Crystal, Symmetry, System, Theory, Result
ordered Hf0.5Zr0.5TeSe, -, "sheet, biaxial in-plane strain ε = -0.8%", PBE, mean distance to the nearest neighbour 2.745 Å; height between the outermost atoms 3.419 Å; shortest distance from Te to its first shell of neighbours 2.907 Å; longest distance from Te to its first shell of neighbours 2.926 Å
ordered Ge0.5Si0.5O2, "C2221, #20", "+2% [001] uniaxial strain, lateral dimensions fixed", PBE, mean distance to the nearest neighbour 1.656 Å; shortest distance from Si to its first shell of neighbours 1.635 Å; longest distance from Si to its first shell of neighbours 1.638 Å
TaYP2Cl2, "P-6m2, #187", using the ScTaP2Cl2 cell parameters, r²SCAN+D3(BJ), mean distance to the nearest neighbour 2.661 Å; mean distance from the Y site to its 6 nearest neighbours 2.798 Å
Co2ZnGe, "Fm-3m, #225", using the FeCo2Ge cell parameters, PBE, mean distance to the nearest neighbour 2.484 Å; mean distance from the Zn site to its 8 nearest neighbours 2.484 Å
Ga4Al2P3As3, "P1, #1", "-3% [010] uniaxial strain, lateral dimensions fixed", r²SCAN, mean distance to the nearest neighbour 2.361 Å; shortest distance from As to its first shell of neighbours 2.390 Å; longest distance from As to its first shell of neighbours 2.437 Å
iron(II) iodide (FeI2), -, "sheet, biaxial in-plane strain ε = +1.2%", PBE, mean distance to the nearest neighbour 2.843 Å; height between the outermost atoms 3.189 Å; shortest distance from I to its first shell of neighbours 2.843 Å; longest distance from I to its first shell of neighbours 2.843 Å
TiSnPbSrO6, "I-4, #82", "+1.5% (100) biaxial strain, out-of-plane dimension fixed", LDA, mean distance to the nearest neighbour 2.090 Å; shortest distance from O to its first shell of neighbours 1.950 Å; longest distance from O to its first shell of neighbours 2.080 Å
HfSnS4, -, sheet, PBEsol, mean distance to the nearest neighbour 2.538 Å; height between the outermost atoms 2.921 Å; lattice constant a 3.613 Å; lattice constant b 6.342 Å; mean distance from the Hf site to its 6 nearest neighbours 2.546 Å